DFT results

A Ga atom (bonded to 4 O; 2.86 Å from the defect) at an O vacancy holding one H (charge -1; as H on metal; the missing O was bonded to 3 Ga; nearest metals Ga at 1.7 Å, Ga at 1.9 Å, Ga at 2.2 Å, Ga at 2.7 Å and Ga at 3.2 Å) in amorphous Ga2O3 was studied in DFT (r2SCAN) (remark: such values missed their lab check; a learned potential made the glass; metals trap two of the electrons, and in HSE06 such forms are almost never as stable as charge +1), where its C_Q(⁷¹Ga) equals 27.1 MHz and its EFG tensor asymmetry equals 0.60.

Within DFT (r2SCAN), a Ga atom (bonded to 4 O; 3.55 Å from the defect) at an O vacancy holding one H (charge +1; as H on metal; the missing O was bonded to 1 In and 3 Ga; nearest metals Ga at 2.0 Å, In at 2.3 Å, Ga at 2.4 Å, Ga at 2.9 Å and In at 3.6 Å) in a-In-Ga-O (cation ratio In:Ga = 1:5) (remark: such values missed their lab check; a learned potential made the glass) is found to have a C_Q(⁷¹Ga) of 19.9 MHz and an EFG tensor asymmetry of 0.71.

Within DFT (r2SCAN), a Ga atom (bonded to 4 O; 3.63 Å from the defect) at interstitial H (charge -1; as H on metal; nearest metals Zn at 1.7 Å, Zn at 1.7 Å, Zn at 2.6 Å, Zn at 2.8 Å and Zn at 3.3 Å) in amorphous-phase InGaZnO4 (remark: such values missed their lab check; a learned potential made the glass; usually not the lowest form at this charge; includes a lasting rearrangement of the glass) is found to have a C_Q(⁷¹Ga) of 12.1 MHz and an EFG tensor asymmetry of 0.81.

A Ga atom (bonded to 4 O at 1.81 to 1.87 Å) in amorphous In-Ga-Zn oxide (In:Ga:Zn = 1:3:2) (defect-free, quenched sample 3) was studied in r2SCAN with semicore states (remark: such values missed their lab check; a learned potential made the glass), where its C_Q(⁷¹Ga) equals -21.4 MHz.

A Ga atom (bonded to 5 O at 1.82 to 2.12 Å) in amorphous InGaZnO_x (In/Ga/Zn molar ratio 3/1/2) (undefected host, quenched structure no. 1) was studied in DFT (r2SCAN) (remark: such values missed their lab check; a learned potential made the glass), where its C_Q(⁷¹Ga) equals -17.7 MHz and its EFG tensor asymmetry equals 0.86.

Within DFT (r2SCAN), a Ga atom (with a share of the trapped electrons; neighbours O at 1.85, 1.85 and 1.87 Å; nearest metal In at 2.56 Å; 2.82 Å from the defect) at interstitial H (charge -1; as a hydroxyl; nearest metals Ga at 2.5 Å, In at 2.7 Å, Ga at 2.8 Å, In at 3.0 Å and Zn at 3.1 Å) in amorphous InGaZnO_x (In/Ga/Zn molar ratio 1/1/2) (remark: such values missed their lab check; a learned potential made the glass; the structure isn't a minimum in HSE06; metals trap two of the electrons, and in HSE06 such forms are almost never as stable as charge +1; includes a lasting rearrangement of the glass) is found to have a C_Q(⁷¹Ga) of -8.1 MHz and an EFG tensor asymmetry of 0.37.

Within DFT (r2SCAN), a Ga atom (bonded to 5 O; 3.43 Å from the defect) at interstitial H (charge +1; as a hydroxyl; nearest metals In at 2.7 Å, In at 2.8 Å, In at 2.8 Å, In at 3.0 Å and In at 3.0 Å) in amorphous In-Ga oxide (In:Ga = 3:1) (remark: such values missed their lab check; a learned potential made the glass; includes a lasting rearrangement of the glass; the sign means little, as η is near 1) is found to have a C_Q(⁷¹Ga) of -15.7 MHz and an EFG tensor asymmetry of 0.94.

A Ga atom (neighbours O at 1.96, 1.97, 2.00 and 2.04 Å; H at 1.63 and 1.78 Å; nearest metal Ga at 2.93 Å; 1.63 Å from the defect) at an O vacancy holding two H (charge 0; as two H on metals; the missing O was bonded to 1 In and 2 Ga; nearest metals Ga at 1.8 Å, In at 2.1 Å, Ga at 2.5 Å, Zn at 3.3 Å and Ga at 3.4 Å) in amorphous In-Ga-Zn oxide (In:Ga:Zn = 2:3:1) was studied in HSE06 on r2SCAN geometries (remark: such values missed their lab check; a learned potential made the glass), where its C_Q(⁷¹Ga) equals -15.7 MHz and its EFG tensor asymmetry equals 0.71.

Within HSE06 on r2SCAN geometries, a Ga atom (bonded to 4 O; 3.85 Å from the defect) at interstitial H (charge -1; as H on metal; nearest metals In at 1.7 Å, Ga at 2.5 Å, Ga at 2.6 Å, Ga at 3.3 Å and Ga at 3.3 Å) in amorphous InGaZnO_x (In/Ga/Zn molar ratio 2/2/1) (remark: such values missed their lab check; a learned potential made the glass; the structure isn't a minimum in HSE06; usually not the lowest form at this charge) is found to have a C_Q(⁷¹Ga) of 17.7 MHz.

Within HSE06 on r2SCAN geometries, a Ga atom (bonded to 4 O; 3.62 Å from the defect) at interstitial H (charge -1; as H on metal; nearest metals Zn at 1.7 Å, Zn at 1.8 Å, Zn at 1.9 Å, In at 3.3 Å and In at 3.3 Å) in amorphous InGaZnO_x (In/Ga/Zn molar ratio 5/1/3) (remark: such values missed their lab check; a learned potential made the glass; usually not the lowest form at this charge) is found to have a C_Q(⁷¹Ga) of -10.2 MHz.

A Ga atom (bonded to 5 O at 1.88 to 2.09 Å) (the higher in coupling of 2 such) in a-In-Ga-O (cation ratio In:Ga = 1:1) (undefected host, quenched structure no. 1) was studied in LAK on r2SCAN geometries (remark: such values missed their lab check; a learned potential made the glass), where its C_Q(⁷¹Ga) equals -8.1 MHz.

A Ga atom (bonded to 4 O; 3.61 Å from the defect) at interstitial H (charge -1; as H on metal; nearest metals Zn at 1.6 Å, Zn at 1.7 Å, Zn at 2.7 Å, Zn at 3.0 Å and Zn at 3.0 Å) in amorphous InGaZnO_x (In/Ga/Zn molar ratio 1/3/6) was studied in LAK on r2SCAN geometries (remark: such values missed their lab check; a learned potential made the glass; usually not the lowest form at this charge), where its C_Q(⁷¹Ga) equals -18.7 MHz.

Within HSE06 on r2SCAN geometries, a Ga atom (bonded to 4 O at 1.80 to 1.89 Å) in amorphous InGaZnO_x (In/Ga/Zn molar ratio 2/1/1) (undefected host, quenched structure no. 5) (remark: such values missed their lab check; a learned potential made the glass) is found to have a C_Q(⁷¹Ga) of -11.5 MHz.

A Ga atom (bonded to 5 O; to 4 O without the defect; 3.86 Å from the defect) at an O vacancy holding one H (charge +1; as H on metal; the missing O was bonded to 3 Ga; nearest metals Ga at 1.7 Å, Ga at 2.7 Å, Zn at 3.2 Å, Ga at 3.3 Å and Zn at 3.5 Å) in amorphous InGaZnO_x (In/Ga/Zn molar ratio 1/2/1) was studied in LAK on r2SCAN geometries (remark: such values missed their lab check; a learned potential made the glass), where its C_Q(⁷¹Ga) equals 14.0 MHz.

Within HSE06 on r2SCAN geometries, a Ga atom (neighbours O at 1.84, 1.85, 1.86 and 1.88 Å; nearest metal Ga at 2.87 Å; 2.15 Å from the defect) at an O vacancy (charge +2; the missing O was bonded to 4 Ga; nearest metals Ga at 2.1 Å, Ga at 2.1 Å, Ga at 2.1 Å, Ga at 2.2 Å and Ga at 3.3 Å) in a-In-Ga-O (cation ratio In:Ga = 1:2) (remark: such values missed their lab check; a learned potential made the glass; the sign means little, as η is near 1) is found to have a C_Q(⁷¹Ga) of -20.9 MHz and an EFG tensor asymmetry of 0.91.

A Ga atom (bonded to 4 O; to 5 O without the defect; 2.28 Å from the defect) at an O vacancy (charge +2; the missing O was bonded to 1 In, 1 Ga and 2 Zn; nearest metals Zn at 1.7 Å, Zn at 2.1 Å, Ga at 2.3 Å, In at 2.7 Å and Zn at 3.1 Å) in amorphous InGaZnO_x (In/Ga/Zn molar ratio 1/1/4) was studied in DFT (r2SCAN) (remark: such values missed their lab check; a learned potential made the glass; the sign means little, as η is near 1), where its C_Q(⁷¹Ga) equals -20.8 MHz and its EFG tensor asymmetry equals 0.92.

Within LAK on r2SCAN geometries, a Ga atom (bonded to 4 O; 3.26 Å from the defect) at interstitial H (charge -1; as a hydroxyl; nearest metals Ga at 2.4 Å, Zn at 2.4 Å, Ga at 2.7 Å, Ga at 2.8 Å and Ga at 2.8 Å) in a-Ga-Zn-O (cation ratio Ga:Zn = 1:1) (remark: such values missed their lab check; a learned potential made the glass; metals trap two of the electrons, and in HSE06 such forms are almost never as stable as charge +1; includes a lasting rearrangement of the glass) is found to have a C_Q(⁷¹Ga) of 12.2 MHz.

Within DFT (r2SCAN), a Ga atom (bonded to 5 O; 3.76 Å from the defect) at interstitial H (charge +1; as a hydroxyl; nearest metals Zn at 2.5 Å, Zn at 2.5 Å, Zn at 2.7 Å, Zn at 2.9 Å and Zn at 3.2 Å) in amorphous Ga-Zn oxide (Ga:Zn = 1:2) (remark: such values missed their lab check; a learned potential made the glass; includes a lasting rearrangement of the glass) is found to have a C_Q(⁷¹Ga) of -10.6 MHz and an EFG tensor asymmetry of 0.43.